Calculated properties

r²SCAN+rVV10 run on (0 1 0) BaNbO3 surface [Cmcm] finished: surface energy per unit area = 0.7 J/m²